DFT results

When a Lu3Si5/Si(001) Schottky contact, with segregated Cl is calculated with r²SCAN with HSE06 band edges (remark: this method failed its lab check), the n-type Schottky barrier is 0.01 eV and the p-type Schottky barrier is 1.10 eV.
We ran HSE06 on Ti substituting for W at the WSi2(110)/Si(001) interface (1.12×10¹⁴ per cm²) (remark: another sort of site lies lower; an idealized interface; the same calculation in r2SCAN failed its lab check) and found that its electron injection barrier at the contact is 0.79 eV and its p-type Schottky barrier height is 0.36 eV.
When LuPd(100) on Gd3NbO7(010) is calculated with r²SCAN+rVV10 with HSE06 band edges (remark: this method failed a lab check: a barrier's change between two metals on one substrate; 4f levels left out), the n-type Schottky barrier is 0.67 eV and the p-type Schottky barrier is 3.59 eV.
We ran r²SCAN+rVV10 with HSE06 band edges on Hf2Te(100) on CaCrO4(101) (remark: this method failed a lab check: a barrier's change between two metals on one substrate) and found that its n-type Schottky barrier is 0.23 eV and its p-type Schottky barrier is 3.33 eV.
We ran r²SCAN+rVV10 with HSE06 band edges on the Os(0001)–β-YF3-type YF3(001) interface and found that its n-type Schottky barrier is 4.61 eV.
We ran r²SCAN with HSE06 band edges on C49-TiSi2 on Si(111), with segregated O (remark: this method failed its lab check) and found that its n-type Schottky barrier is 0.38 eV and its p-type Schottky barrier is 0.73 eV.
When a PtZn/AlGaAs2(001) Schottky contact is calculated with r²SCAN with HSE06 band edges (remark: this method failed its lab check), the n-type Schottky barrier is 0.87 eV and the p-type Schottky barrier is 0.86 eV.
We ran r²SCAN with HSE06 band edges on V2AlC on SiGe(110) (remark: this method failed its lab check) and found that its n-type Schottky barrier is 0.51 eV and its p-type Schottky barrier is 0.52 eV.
When CoSi2(110) on SiC2N4(110) is calculated with r²SCAN+rVV10 with HSE06 band edges (remark: this method failed a lab check: a barrier's change between two metals on one substrate), the n-type Schottky barrier is 3.03 eV and the p-type Schottky barrier is 2.53 eV.
When the Al(100)/single-layer α-In2Se3 (octahedral In down) junction is calculated with r²SCAN+rVV10 with HSE06 band edges (remark: the sheet didn't stay whole; this method failed a lab check: a barrier's change between two contacts, against spectra), the n-type Schottky barrier is 0.271 eV and the p-type Schottky barrier is 1.267 eV.
We ran r²SCAN with hybrid band edges on the Al0.5B0.5O0.33N0.78–GaN interface (remark: a learned potential made the glass; this method failed a lab check: barrier for electrons) and found that its conduction band offset (CBO, Al0.5B0.5O0.33N0.78 relative to GaN) is 2.572 eV.
When a MgCu2/4H-SiC(000-1) Schottky contact is calculated with r²SCAN with HSE06 band edges (remark: this method failed its lab check), the n-type Schottky barrier is 1.97 eV and the p-type Schottky barrier is 1.17 eV.
We ran r²SCAN+rVV10 with HSE06 band edges on HoTe(100) on SiO2(001) [P41212] (remark: this method failed a lab check: a barrier's change between two metals on one substrate; 4f levels left out) and found that its n-type Schottky barrier is 2.51 eV and its p-type Schottky barrier is 5.05 eV.
When I4/mmm Pt2Si(112) on Pmc21 InGaN2(100) [wurtzite (11-20)] is calculated with r²SCAN+rVV10 with HSE06 band edges (remark: this method failed a lab check: a barrier's change between two metals on one substrate), the n-type Schottky barrier is 0.22 eV and the p-type Schottky barrier is 1.37 eV.
When TiIr3(100) on Cu2CdSiTe4(001) is calculated with r²SCAN+rVV10 with HSE06 band edges (remark: this method failed a lab check: a barrier's change between two metals on one substrate), the n-type Schottky barrier is 0.90 eV and the p-type Schottky barrier is 0.24 eV.
We ran r²SCAN with HSE06 band edges on Ta2Co on O-terminated diamond(001) (remark: this method failed its lab check) and found that its n-type Schottky barrier is 2.99 eV and its p-type Schottky barrier is 2.30 eV.
When YIr2(100) on Y3TaO7(010) is calculated with r²SCAN+rVV10 with HSE06 band edges (remark: this method failed a lab check: a barrier's change between two metals on one substrate), the n-type Schottky barrier is 0.65 eV and the p-type Schottky barrier is 4.42 eV.
We ran r²SCAN+rVV10 with HSE06 band edges on P63/mmc NbSe2(0001) on Pn-3m SiC2N4(111) (remark: this method failed a lab check: a barrier's change between two metals on one substrate) and found that its n-type Schottky barrier is 3.44 eV and its p-type Schottky barrier is 2.12 eV.
When Ru4Si3(001) on B6As(01-12) is calculated with r²SCAN+rVV10 with HSE06 band edges (remark: this method failed a lab check: a barrier's change between two metals on one substrate), the n-type Schottky barrier is 1.36 eV and the p-type Schottky barrier is 2.03 eV.
When TiC(100) on GeSe(100) is calculated with r²SCAN+rVV10 with HSE06 band edges (remark: this method failed a lab check: a barrier's change between two metals on one substrate), the n-type Schottky barrier is 0.82 eV and the p-type Schottky barrier is 0.51 eV.
We ran r²SCAN with HSE06 band edges on a Ni2Ge/α-Ga2O3(0001) Schottky contact (remark: this method failed its lab check) and found that its n-type Schottky barrier is 2.02 eV and its p-type Schottky barrier is 2.60 eV.
We ran r²SCAN with hybrid band edges on the Sc0.9Mg0.1O1.24N0.14–GaP interface (remark: a learned potential made the glass; this method failed its lab check) and found that its conduction band offset (CBO, Sc0.9Mg0.1O1.24N0.14 relative to GaP) is 1.197 eV and its valence band offset (VBO, barrier for holes) is 1.375 eV.
We ran r²SCAN with HSE06 band edges on a V2Ga5/AlN(000-1) Schottky contact (remark: this method failed its lab check) and found that its n-type Schottky barrier is 2.27 eV and its p-type Schottky barrier is 3.33 eV.
We ran r²SCAN+rVV10 with HSE06 band edges on CoGa(110) on Fe3Al2Si3(001) (remark: this method failed a lab check: a barrier's change between two metals on one substrate) and found that its n-type Schottky barrier is 0.76 eV and its p-type Schottky barrier is 0.25 eV.